Calculated properties

Formula	Symmetry	Case	Method	Remark	Result
isolated slab with 6 metal-atom layers built from bulk P42/nmc ZrO₂ in the (101) orientation	-	indexed on a 3.6 × 3.6 × 5.2 Å cell, with 2 H2O taken up on each face, doped with 1 La for Zr and 1 interstitial H per 45 Å² cell, dopants in the outermost cation layer	PBEsol on r2SCAN+rVV10 geometries	the same calculation in r2SCAN+rVV10 missed its lab check; includes a lasting rearrangement of the host	segregation energy relative to the film center (negative if favorable) -1.769 eV per La
reaction H₂O₂ + Sn(OH)₃(OSnF(OH)₂) → SnF(OH)₂(OOH) + Sn(OH)₄ in aqueous solution	-	un-ionized molecules at 1 M in pure water, without explicit solvation	r2SCAN-D4/SMD//B3LYP-D4	checked against only a few measurements	change in Gibbs energy on reaction at 25 °C 13.8 kJ/mol
formation of CrO(NH₂NH)(OH)Cl₂ from CrO₂Cl₂ and N₂H₄ via gas-phase addition	-	-	ωB97X-D3(BJ)	spin-contaminated; hybrids probably favor this open-shell state too much	distance in the product between the formerly bonded H and N atoms 3.41 angstrom; H-N Mayer BO (cleaved bond, product) 0.00; new Cr–N bond length in the product 2.03 angstrom; Cr-N Mayer BO (bond formed, product) 0.59; new H–O bond length in the product 0.97 angstrom; H-O Mayer BO (bond formed, product) 0.94
AlN	P6₃mc, hexagonal	O substituting for N at an a-type threading edge dislocation (TED), Burgers vector 1/3⟨11-20⟩, line along [0001], glide plane (1-100), core structure: 4 ring, one defect per 10.0 Å of line	r2SCAN	this method missed its lab check in Si; the clean core has a lower form, which was corrected for	E_b to the dislocation (q = +1, E_b > 0 attractive) 1.35 eV; E_b to the dislocation (q = 0, E_b > 0 attractive) 3.51 eV; E_b to the dislocation (q = -1, E_b > 0 attractive) 4.36 eV
SiO₂(101) (α-cristobalite, 4.9 single silanols/nm²)	-	band of the rock of CH2 bonded to two C (mixed with the skeletal bend at Ir bonded to four C and two O; Ir-C stretch of CH bonded to two C and Ir; the 5th highest in wavenumber of 5 such; one mode per cell) at the reacting site after the step O-H* + Ir(EtCp)(cod) → O-Ir(cod)* + EtCpH (cod = 1,5-cyclooctadiene), cell area 1.6 nm²	PBEsol	such values missed their lab check in r2SCAN+rVV10; another conformer than in r2SCAN+rVV10; the product may have lower forms; less sure, as it couples to atoms that were held	harmonic vibrational frequency 407 cm^-1
vacancy-compensated Hf-doped Zn₀.₆₇Mg₀.₃₃O in the layered hexagonal phase, kept flat, with 4.17% Hf and 4.17% vacancies per cation site	-	0 GPa, Zn₂₈Mg₁₆Hf₂O₄₈ quasirandom supercell, single configuration	r2SCAN+rVV10	-	Bader charge of Zn (average) 1.30 e; Bader charge of Mg (average) 1.74 e; Bader charge of Hf (average) 2.60 e; Bader charge of O (average) -1.45 e
gaseous Zr(SH)2	-	name: bis(sulfanyl)zirconium	G0W0@ωB97X-D3(BJ)//ωB97X-D3(BJ)	not checked against measurements; a ground state's spin is unsure	binding energy of occupied level 1, counted from the highest, with levels of like energy grouped 7.2 eV; binding energy of occupied level 2, counted from the highest, with levels of like energy grouped 7.4 eV; binding energy of occupied level 3, counted from the highest, with levels of like energy grouped 9.8 eV; binding energy of occupied level 4, counted from the highest, with levels of like energy grouped 10.1 eV; binding energy of occupied level 5, counted from the highest, with levels of like energy grouped 10.2 eV; binding energy of occupied level 6, counted from the highest, with levels of like energy grouped 11.1 eV
monoclinic ZrO2	P21/c	Hf on Zr's site next to Si on Zr's site, charge -1, spin 1/2, about C1 symmetry, nucleus: O with 1 Si at 1.67 Å and 2 Zr at 2.12 to 2.20 Å, 1.67 Å from the atom with the most spin	PBEsol on HSE06 geometries	-	isotropic ¹⁷O hyperfine constant A_iso -47.7 MHz; ¹⁷O dipolar hyperfine coupling T (A∥ = a_iso + 2T) -8.97 MHz; oxygen-17 quadrupole coupling constant (QCC) -2.61 MHz; atomic spin population (Voronoi partitioning) 0.057 electrons
amorphous indium-zinc oxide (2:1 In:Zn)	-	In atom (neighbours O at 2.02, 2.08, 2.16 and 2.18 Å; H at 1.85 Å; nearest metal In at 3.17 Å; 1.85 Å from the defect) at an O vacancy with one H 3.1 Å away (charge -1; as H on metal; the missing O was bonded to 3 In; the metals nearest to the vacant site are In at 1.5 Å, In at 2.1 Å, In at 2.4 Å, Zn at 2.4 Å and In at 3.6 Å)	HSE06 on r2SCAN geometries	such values missed their lab check, which had only other elements; a learned potential made the glass; it may ionize in a larger cell; metals trap two of the electrons, and in HSE06 such forms are almost never as stable as charge +1; includes a lasting rearrangement of the glass	quadrupole coupling constant C_Q of ¹¹⁵In 236 MHz; electric field gradient asymmetry parameter 0.69
amorphous indium-gallium oxide (1:5 In:Ga)	-	O atom (bonded to 3 Ga; 3.25 Å from the defect) at an O vacancy holding one H (charge +1; as H on metal; the missing O was bonded to 3 Ga; nearest metals Ga at 1.7 Å, Ga at 2.1 Å, Ga at 2.2 Å, Ga at 3.4 Å and Ga at 3.6 Å)	r2SCAN	not checked against measurements; a learned potential made the glass; the structure isn't a minimum in HSE06; without the cell's charged background, about 0.2 eV higher per unit of positive charge; with the core hole its sign may differ	O 1s binding energy shift without final-state effects, relative to the O average in the defect-free film -0.23 eV; initial-state O 1s core-level binding energy shift relative to the same atom in the defect-free structure -0.07 eV
amorphous form of Ga₂O₃	-	O atom (neighbours Ga at 1.81 Å (which has 4 O), Ga at 1.89 Å (5 O), Ga at 1.94 Å (5 O)), defect-free, melt-quenched sample 5, broadened by 1 eV, energy scale aligned to the experimental peak of ZnO	LAK with a full core hole on r2SCAN geometries	not checked against measurements; a learned potential made the glass	O K-edge XANES peak height (absolute cross section, peak 1 of 4) 0.88 Mb; cross section at the 2nd of 4 maxima in the O K-edge NEXAFS 0.79 Mb; O K-edge XAS peak height (absolute cross section, 3rd of 4 peaks) 0.68 Mb; cross section at the 4th of 4 maxima in the O K-edge XANES 0.45 Mb
GaP	F-43m	interstitial Ni at the Ga core of the 90° Shockley partial, Burgers vector 1/6⟨112⟩, line along ⟨110⟩, glide plane (111), core structure: glide set, with the double-period reconstruction, one defect per 15.4 Å of line	HSE06 on r2SCAN geometries	the same calculation in r2SCAN missed its lab check in Si	E_b to the dislocation (q = 0, E_b > 0 attractive) 0.53 eV
Si₂CN₄	Aea2, orthorhombic	ruthenium in an interstitial position	r2SCAN with HSE06 band edges	a lower state may be missing	zero-phonon energy for electron capture at a centre of charge +1 3.40 eV; Franck–Condon shift for electron capture at charge +1 1.07 eV; mean phonon energy of the q → q − 1 electron-capture transition with q = +1 77 meV; lower-bound Huang-Rhys factor for capture of an electron by the defect with charge +1 13.9; classical nonradiative multiphonon (NMP) barrier for electron capture in charge state +1 1.27 eV; emission FWHM at room temperature for electron capture in charge state +1 0.71 eV
(1̄11) surface of monoclinic HfO₂, originally clean, then dosed with 0.8 HF per nm²	-	recoil ejection of F from the surface, 8.47 eV primary knock-on atom F, 0.81 Å deeper than the outermost atom, 2 F–Hf bonds to the slab, directed along the normal toward vacuum, 1.31 nm² cell, 0 K, one simulation	r2SCAN molecular dynamics	the fragment may still share charge with the slab where its flight was stopped	potential energy change at 5.91 fs 0.91 eV; potential energy change at 12.35 fs 2.41 eV; potential energy change at 18.33 fs 3.49 eV; potential energy change at 26.37 fs 4.51 eV; potential energy change at 35.26 fs 5.24 eV; potential energy change at 44.26 fs 5.71 eV
reaction Ir(C2H4)2(acac)* → Ir(C2H4)2* + acac* on Ir(111) precovered with 2.5 acac per nm²	-	1.61 nm² cell, acac: acetylacetonate	optB88-vdW//rev-vdW-DF2	the same calculation in rev-vdW-DF2 missed its lab check on clean surfaces' barriers; the barrier may be far too high, as the path may not begin at the reactant's lowest pose; it binds differently on the clean surface	TS energy shift, covered minus clean surface, gas-referenced 2.35 eV
HfSiO₄	I4₁/amd, tetragonal	complex of hydrogen in an interstitial position and a lanthanum-on-hafnium substitution, charge +1, spin 1/2, about C1 symmetry, nucleus: Hf with 8 O at 2.03 to 2.30 Å, 2.08 Å from the atom with the most spin	HSE06	the defect's images may have set the spin's place; the isotropic part lacks core polarization	Hf-177 isotropic HFCC -17.8 MHz; axial part (A∥ − A_iso)/2 of the ¹⁷⁷Hf hyperfine tensor -0.60 MHz